First-principles data

HSE06+BSE run on InSe2 in C2/m, No. 12, isolated sheet, 1-layer-thick film finished: binding energy of the lowest Q = 0 exciton = 0.463 eV, lowest bright exciton energy = 1.518 eV
HSE06+BSE run on Li2H6S3O in Cm, No. 8 finished: binding energy of the lowest Q = 0 exciton = 0.708 eV, lowest bright exciton energy = 4.107 eV, 589 nm refractive index with excitonic contributions included = 1.964
HSE06+BSE run on GeS in P63mc, No. 186, isolated sheet, 2 monolayers finished: binding energy of the lowest Q = 0 exciton = 0.519 eV, lowest bright exciton energy = 1.971 eV
HSE06+BSE run on Cu2CrS4 in I-42m, No. 121, isolated sheet, 1-layer-thick film finished: binding energy of the lowest Q = 0 exciton = 1.010 eV, lowest bright exciton energy = 1.122 eV
HSE06+BSE run on Li3BiO4 in Fmmm, No. 69 finished: binding energy of the lowest Q = 0 exciton = 0.511 eV
HSE06+BSE run on CsBr2 in C2/m, No. 12 finished: binding energy of the lowest Q = 0 exciton = 1.972 eV, lowest bright exciton energy = 2.193 eV
HSE06+BSE run on TiS2I2 in P-1, No. 2, isolated sheet, 1-layer-thick film finished: binding energy of the lowest Q = 0 exciton = 0.995 eV, lowest bright exciton energy = 1.042 eV
HSE06+BSE run on ordered Ba0.5Ca0.5Al2O4 in Pm, No. 6 finished: binding energy of the lowest Q = 0 exciton = 0.830 eV, lowest bright exciton energy = 5.318 eV, reflectance at 589 nm = 9.451 %, index of refraction at 589 nm = 1.888
HSE06+BSE run on (010) Cu2HgSiS3Se surface in Cm, No. 8, thickness t = 3.9 Å finished: binding energy of the lowest Q = 0 exciton = 1.480 eV, lowest bright exciton energy = 1.525 eV
HSE06+BSE run on HfPt3Se8 in C2/m, sheet, 1 layer finished: binding energy of the lowest Q = 0 exciton = 0.471 eV, lowest bright exciton energy = 1.166 eV
HSE06+BSE run on MoReS4 in Cm, sheet, 1 layer finished: binding energy of the lowest Q = 0 exciton = 0.647 eV, lowest bright exciton energy = 0.833 eV
HSE06+BSE run on Mg2ZrTiO6 in R3 finished: binding energy of the lowest Q = 0 exciton = 1.078 eV, lowest bright exciton energy = 4.521 eV, onset energy of strong light absorption (abs. coeff. 10/μm) = 4.534 eV, reflectance at 589 nm = 14.13 %, index of refraction at 589 nm = 2.205
HSE06+BSE run on PtTeCl2 in P-1, sheet, 1 layer finished: binding energy of the lowest Q = 0 exciton = 0.782 eV, lowest bright exciton energy = 1.518 eV
HSE06+BSE run on ordered Ba0.5Sr0.5LaF5 in I4/mmm, No. 139 (remark: doubtful) finished: binding energy of the lowest Q = 0 exciton = 1.519 eV, lowest bright exciton energy = 6.556 eV, 589 nm refractive index with excitonic contributions included = 1.609
HSE06+BSE run on (110) Ga2SiSe surface in I-42d, No. 122, thickness t = 4.0 Å finished: binding energy of the lowest Q = 0 exciton = 0.694 eV, lowest bright exciton energy = 1.378 eV
HSE06+BSE run on (001) YAgS2 surface in P-421m, No. 113, thickness t = 4.1 Å finished: binding energy of the lowest Q = 0 exciton = 1.157 eV, lowest bright exciton energy = 2.776 eV
HSE06+BSE run on CsTaAs2O8 in C2/m, No. 12 finished: binding energy of the lowest Q = 0 exciton = 1.204 eV, lowest bright exciton energy = 3.949 eV, 589 nm refractive index with excitonic contributions included = 1.852